Computed values

monoclinic BaTa<sub>2</sub>Se<sub>2</sub>S<sub>4</sub> (Cm) by PET-MAD-S 1.6 (machine-learned potential) (remark: doubtful: the cell and its end members may not have kept one structure) -> energy of mixing from BaTa2S6 and BaTa2Se6 in the C2/m structure -5.401 meV/atom